Simulation summary

Crystal  Space group  System  experimental value  Method  Remark  Effective mass of electrons [mₑ]
CdHgZn2S4  P3m1  -  -  PBE  -  0.12
RbKHgO$_{2}$  Cmcm  -  -  PBEsol  -  0.79
Ge$_{5}$STe$_{4}$  Cm  -  -  GLLB-SC  -  0.24
BaSrSi$_{2}$N$_{4}$  Cmc2$_{1}$  -  -  GLLB-SC  -  0.44
CdMgZn$_{2}$Se$_{4}$  P$\bar{4}$2m  -  -  PBE  -  0.11
zinc blende CdS  -  -  CdS (phase not stated): electron mass 0.21 m_e (averaged effective mass)  RPBE+D3  -  0.14
Al$_{2}$Ga$_{2}$SbAs$_{3}$  Cmm2  -  -  PBE  -  0.04
Sb$_{2}$Se$_{3}$  Pnma  nanosheet, 1 layer  -  LDA  doubtful  0.14
BiSbSeTe$_{2}$  P2/m  nanosheet, 2 layers  -  r²SCAN+D3(BJ)  -  0.10
Zn$_{2}$GaAl$_{3}$O$_{8}$  R$\bar{3}$m  -  -  PBE  -  0.31
Cd$_{4}$S$_{2}$TeSe  Pm  -  -  LDA  doubtful: the gap is so narrow that the bands may be inverted  0.05
NaLiZrMoO$_{6}$  R3  -  -  revTPSS  -  1.60
SrPbZrTiO6  Pmm2  -  -  PBE  doubtful  0.83
TlF-I  -  nanosheet, 4 layers  -  LDA  -  0.32
2H-CdI$_{2}$  -  nanosheet, 1 layer  -  LAK  -  0.46
Sr$_{2}$HfZrS$_{5}$O  Cm  -  -  LDA  -  0.32
AsPS3  P21/c  -  -  r²SCAN+D4  -  0.94
Na$_{4}$MoWO$_{8}$  F$\bar{4}$3m  -  -  PBEsol  doubtful  7.35
2H-GaS  -  nanosheet, 4 layers  -  r²SCAN+D3(BJ)-ATM  -  0.50
Sb4Se3Te3  C2/m  sheet, 2 layers  -  r²SCAN+D3(BJ)  -  0.11
YInZn2Si2N6  P1  -  -  r2SCAN  -  0.28
TiBrCl3  P1  -  -  PBE+D3(BJ)  doubtful  4.53
Cd$_{4}$MgZnSe$_{2}$Te$_{4}$  P3m1  -  -  PBEsol  -  0.07
V$_{2}$MnCoSb$_{2}$  R3m  -  -  r2SCAN  -  0.57
As$_{2}$Se$_{3}$  P2$_{1}$/c  nanosheet, 3 layers  -  PBE+D3(BJ)  -  0.61
In2Al2SbPAs2  Pm  -  -  r2SCAN  -  0.11
Sn$_{2}$GeN$_{4}$  P2$_{1}$/m  -  -  mBJ  -  0.21
BPSO3  P1  -  -  PBEsol  -  1.16
SnPb$_{3}$O$_{4}$  I4mm  nanosheet, 1 layer  -  rev-vdW-DF2  -  0.49
CaSn3Ta4O14  R-3m  -  -  PBEsol  -  0.88
Sn$_{3}$Ge$_{5}$S$_{3}$Se$_{5}$  Pm  nanosheet, 1 layer  -  rev-vdW-DF2  -  0.23
Zn$_{3}$Cd$_{2}$S$_{3}$Se$_{2}$  Cm  -  -  r2SCAN  -  0.15